First-principles data

Crystal & Theory & Remark & Result \\
\hline
*CH$_2$NH → *CH$_2$N + *H over Ru(10$\bar{1}$1) & harmonic transition-state theory on optB88-vdW//rev-vdW-DF2 & the same calculation in rev-vdW-DF2 missed its lab check on barriers & 200 °C forward rate constant, log10(k/s⁻¹) 2.8; 300 °C forward rate constant, log10(k/s⁻¹) 4.7; 400 °C forward rate constant, log10(k/s⁻¹) 6.0; log₁₀(k_−1/s⁻¹), reverse step, per site with θ = 1 for each reacting adsorbate, T = 300 °C 1.3; log₁₀ of the surface reaction probability per collision from the gas phase at 300 °C 0.0 \\
*Mo(OH)Cl$_4$ → *MoOCl$_4$ + *H over Mo(110) & harmonic transition-state theory on r²SCAN+rVV10//rev-vdW-DF2 & the same calculation in rev-vdW-DF2 missed its lab check on barriers; further bonds break past the saddle & 200 °C forward rate constant, log10(k/s⁻¹) 5.3; 300 °C forward rate constant, log10(k/s⁻¹) 6.8; 400 °C forward rate constant, log10(k/s⁻¹) 7.8; log₁₀(k_−1/s⁻¹), reverse step, per site with θ = 1 for each reacting adsorbate, T = 300 °C -4.2 \\